First-principles data

V4SiSe8 [F-43m, No. 216] by rMS-RPBEl → density of states within about 0.4 eV of the Fermi level 0.308 states/eV per atom, spin polarisation near the Fermi level -66.25 %, largest spin moment on one atom 1.067 μB
Ga4N3As [Cm, No. 8] by GGA-PBEsol → density of states within about 0.4 eV of the Fermi level 0.070 states/eV per atom
W2RuAl3 [P63/mmc, No. 194] by HSE12s+SOC → density of states within about 0.4 eV of the Fermi level 0.378 states/eV per atom
Ti3Ta3C4Si2 [P3m1] by HSE → density of states within about 0.4 eV of the Fermi level 0.293 states/eV per atom
TaNbPt2Pd8 [C2/m, No. 12], [100] axis strained by +4.5%, remaining dimensions unchanged by vdW-DF-cx → density of states within about 0.4 eV of the Fermi level 0.646 states/eV per atom
Sc6Co3RuNi2 [I4mm, No. 107] by DFT-LDA → density of states within about 0.4 eV of the Fermi level 0.594 states/eV per atom, spin polarisation near the Fermi level 0.50 %, largest spin moment on one atom 0.079 μB
FePtNi10 [C2/m, No. 12], under uniaxial strain of -2.4% in the [010] direction by PBEsol+SOC → density of states within about 0.4 eV of the Fermi level 1.313 states/eV per atom, largest spin moment on one atom 2.910 μB, largest orbital moment on one atom, in size 0.094 μB
Ti2MoZr6N3 [C2/m, No. 12], under uniaxial strain of -3% in the [010] direction by SOGGA11 → density of states within about 0.4 eV of the Fermi level 0.715 states/eV per atom, energy relative to the unstrained cell 6.647 meV/atom, uniaxial stress, positive in tension -3.812 GPa
Ca2IrInN [P4/mmm] by rev-vdW-DF2 → density of states within about 0.4 eV of the Fermi level 0.469 states/eV per atom
MoFe2ScN [P4/mmm, No. 123] by r²SCAN → density of states within about 0.4 eV of the Fermi level 0.594 states/eV per atom, largest spin moment on one atom 2.358 μB
Ge [Cmmm, No. 65] by AM05 → density of states within about 0.4 eV of the Fermi level 0.400 states/eV per atom
HfWTiN3 [P-3m1, No. 164] by HSEsol → density of states within about 0.4 eV of the Fermi level 0.352 states/eV per atom
La3Pt6Cu2Au [C2/m, No. 12] by GGA-PBEsol → density of states within about 0.4 eV of the Fermi level 0.265 states/eV per atom, shear modulus (Hill average) 33.09 GPa, Young's modulus (Hill average) 91.94 GPa, highest zone-centre vibration of the computed cell 176.4 cm⁻¹, Poisson's ratio (Hill average) 0.389, longitudinal speed of sound in a polycrystal 3.543 km/s
YRhSi [P4/nmm, No. 129] by HSE → density of states within about 0.4 eV of the Fermi level 0.390 states/eV per atom
Ba2SrSi6 [R-3, No. 148] by rSCAN → density of states within about 0.4 eV of the Fermi level 0.250 states/eV per atom
Sc4HfTiIr6 [C2/m], +1% biaxial strain in the (100) plane by r²SCAN → density of states within about 0.4 eV of the Fermi level 0.426 states/eV per atom, energy relative to the unstrained cell 3.204 meV/atom, mean in-plane stress, positive in tension 3.209 GPa